Simulation summary

Boltzmann equation in r2SCAN+U run on orthorhombic yttrium orthochromite (remark: without scattering by spins) finished: ratio of the best direction's lattice thermal conductivity to the worst's at 300 K by the Boltzmann equation in r2SCAN+U = 1.02, lattice thermal conductivity in its worst direction at 300 K by the Boltzmann equation in r2SCAN+U = 9.49 W/(m K), mean lattice thermal conductivity in r2SCAN+U at 300 K = 9.58 W/(m K)
Boltzmann equation in r2SCAN, with Si's mass set to 300 run on akimotoite (magnesium metasilicate), temperature: 300, mass of: Si, mass: 300.0 finished: share of the lattice thermal conductivity that is tunnelling between modes at 300 K by the Boltzmann equation in r2SCAN, with one element's mass changed = 1.98 %, share of the heat-carrying phonons' scattering that is by four-phonon collisions at 300 K by the Boltzmann equation in r2SCAN, with one element's mass changed = 2.1 %, free path beyond which half of the heat is carried at 300 K by the Boltzmann equation in r2SCAN, with one element's mass changed = 122.2 nm, lattice thermal conductivity along a at 300 K by the Boltzmann equation in r2SCAN, with one element's mass changed = 18.49 W/(m K), lattice thermal conductivity along b at 300 K by the Boltzmann equation in r2SCAN, with one element's mass changed = 18.49 W/(m K), lattice thermal conductivity along c at 300 K by the Boltzmann equation in r2SCAN, with one element's mass changed = 13.07 W/(m K)
HSE06, on the structure from r2SCAN, of the electrons alone, at long wavelengths run on Gd2O2Te (I4/mmm) finished: birefringence = 0.286, refractive index = 2.502
a learned potential, Reuss's bound at 300 K, on a structure that the potential relaxed and DFT didn't run on In5ZnO8 (F-43m) finished: Reuss bulk modulus at 300 K by a learned potential = 152.4 GPa
HSE06, on the structure from r2SCAN run on ZnK2O2 (Ibam) finished: electronic permittivity in HSE06 = 2.91
r²SCAN run on hawleyite (cadmium monosulfide) finished: static dielectric constant = 9.1; vs experimental value: CdS (P63mc): static permittivity 9.3
r2SCAN+rVV10, for the best-conducting or the mean polarisation run on Ti5Mo3 (Pmm2) (remark: above a zero of ε1 at 2.93 eV that is too damped to count) finished: energy of the lowest plasmon for the best-conducting or the mean polarisation = 11.19 eV
G0W0 from r2SCAN run on zircon-type titanium orthosilicate finished: computed band gap by G0W0, as the ionisation rates use it = 4.75 eV, holes' onset of fast impact ionisation by G0W0 = 6.8 eV, lifetime of electrons 15 eV above the conduction bottom by G0W0 = 0.97 fs
r2SCAN+rVV10 run on ordered Cs0.5Na0.5AgTe (C2/m) finished: density = 5.54 g/cm³, energy above competing phases = 22 meV/atom, cohesive energy = 2.90 eV/atom
G0W0 from r2SCAN run on CaGe2O3 (Pnma), start: r²SCAN finished: least direct gap by G0W0 from r2SCAN = 4.00 eV, excess of the least direct gap over the band gap by G0W0 from r2SCAN = 0.22 eV
HSE06 run on YKGe2O6 (C2/c) finished: computed band gap = 5.49 eV
r2SCAN+rVV10 run on dizirconium oxide phosphate (Cmce) finished: density = 3.75 g/cm³, energy above competing phases = -29 meV/atom, cohesive energy = 6.56 eV/atom
DD-r2SCANH with spin-orbit coupling run on stannite GaZn2CuS4 finished: excess of the least direct gap over the band gap by DD-r2SCANH = 0.00 eV
r2SCAN+U run on ilmenite sodium metabismuthate finished: formation energy = -1.36 eV per atom
AMSET without the carriers' screening of phonons (r2SCAN's bands fitted to HSE06's, with spin-orbit coupling) run on Cd2HgSe2S (Cmc2_1) finished: share of polar phonons in the pure crystal's scattering of electrons at 600 K = 96 %, ratio of the best axis's peak power factor with electrons at 600 K by AMSET to the worst axis's at that doping = 1.1, peak power factor with electrons at 600 K by AMSET along the best axis = 3.6 μW/(cm K²), conductivity with 10¹⁹ electrons per cm³ at 600 K by AMSET = 198 S/cm, mobility with 10¹⁹ electrons per cm³ at 600 K by AMSET = 124 cm²/(V s)
G0W0 from r2SCAN run on SnPdBa (P2_1/c) finished: lifetime of electrons at 2 eV by G0W0 = 6.7 fs, inelastic mean free path of electrons at 2 eV by G0W0 = 2.0 nm, inelastic mean free path of electrons at 5 eV by G0W0 = 0.7 nm, lifetime of holes at 2 eV by G0W0 = 6.6 fs, inelastic mean free path of holes at 2 eV by G0W0 = 1.5 nm